First-principles data

With r2SCAN+rVV10, we obtain for the reaction MoO2Cl2 → MoO2Cl* + Cl* at a full inhibitor layer of butylphosphonic acid (bound by BuPO3H2 → PC4H10O3* + ½ H2; 5.7 per nm²) on bare Ru(0001) slab (simulation cell cross-section 1.57 nm²) (remark: an inhibitor lifts off the surface, over an unknown barrier; includes a rearrangement of the surface; the inhibitors move aside, over an unknown barrier; the reference layer relaxed to a lower form) a TS bond length of the reacting Mo–Cl pair of 3.03 angstrom, a TS bond length of the reacting Mo–Ru pair of 3.19 angstrom and a TS bond length of the reacting Cl–Ru pair of 2.37 angstrom.
Calculations on the reaction MoO2Cl2 → MoO2Cl* + Cl* at a full inhibitor layer of 3-hexyne (bound by hexyne → C6H9* + ½ H2; 3.0 per nm²) on bare Pt(111) (1.67 nm² cell) with r2SCAN+rVV10 (remark: an unconfirmed saddle) yield a TS bond length of the reacting Mo–Cl pair of 3.42 angstrom, a TS bond length of the reacting Mo–Pt pair of 3.19 angstrom and a TS bond length of the reacting Cl–Pt pair of 2.68 angstrom.
With r2SCAN+rVV10, we obtain for the reaction MoCl5 → MoCl4* + Cl* at a full inhibitor layer of 1,3-dimethylimidazol-2-ylidene (bound by IMe → C5H7N2* + ½ H2; 2.6 per nm²), less one molecule per cell, on bare Mo(110) (1.54 nm² cell) a min of the two reacting Mo-Cl distances at the TS of 2.48 angstrom, a reacting Mo-Cl distance at the transition state (longer of two) of 3.03 angstrom and a Mo–Mo distance at the reaction center in the transition-state structure of 2.66 angstrom.